LuTiO₃ perovskite (evaluated at temperature T = 600 K) was studied in r2SCAN+U, where its κph ∥ a equals 2.7 W/(m·K), its phonon thermal conductivity along b equals 2.4 W/(m·K) and its κL along c equals 2.4 W/(m·K).
Within r2SCAN, ScGaTeO6 [P-31c] is found to have an εs of 14.4.